Computed values

PET-OMat-S (machine-learned potential) gives orthorhombic Ti2Pd2GaSb (Pmn21) a V/N of 18.9 Å³ per atom. HSE predicts that CsCl-type cadmium oxide (under 12 GPa) has a calculated band gap of 0.00 eV. In the lab, CdO (Fm-3m) shows an optical gap of 2.3 eV (undoped). AM05 gives trigonal Li2AgF3 (P-3m1) (under 4.5 GPa) an average electron effective mass of 1.07 mₑ. OFR2 predicts that hexagonal LaRhGa (P-62m) has a density of states within about 0.2 eV of the Fermi energy of 0.834 states/eV per atom.